Computed values

## gallium antimonide (GaSb) (F-43m, No. 216), stretched along [111] with all other stress components relaxed to a constant 8 GPa hydrostatic pressure, stress and strain in excess of their hydrostatic values
DFT-r2SCAN results
Ga-Sb bond length (most elongated bond of this type) under a tensile strain of 0%: 2.557 Å
Ga-Sb bond length (most elongated bond of this type) under a tensile strain of 1%: 2.567 Å
Ga-Sb bond length (most elongated bond of this type) under a tensile strain of 2.5%: 2.584 Å
Ga-Sb bond length (most elongated bond of this type) under a tensile strain of 5%: 2.616 Å
Ga-Sb bond length (most elongated bond of this type) under a tensile strain of 7.5%: 2.653 Å
Ga-Sb bond length (most elongated bond of this type) under a tensile strain of 10%: 2.695 Å